{"formula": "MgCaS₂", "sg": "P4/mmm", "xc": "PBEsol", "remark": "without LO-TO splitting", "highest Γ-point phonon frequency [cm⁻¹]": 321}
{"formula": "Pb3Sn3S4Se2", "sg": "P3m1", "xc": "PET-OMat-S (machine-learned potential)", "remark": "without LO-TO splitting", "highest Γ-point phonon frequency [cm⁻¹]": 220}
{"formula": "MgYZn4", "sg": "Immm", "xc": "HSE06", "remark": "without LO-TO splitting", "highest Γ-point phonon frequency [cm⁻¹]": 223}
{"formula": "Rb₃KCl₄F₄", "sg": "Amm2", "case": "sheared by +1.8% between the [001] and [100] axes", "xc": "r2SCAN", "remark": "without LO-TO splitting", "highest Γ-point phonon frequency [cm⁻¹]": 428}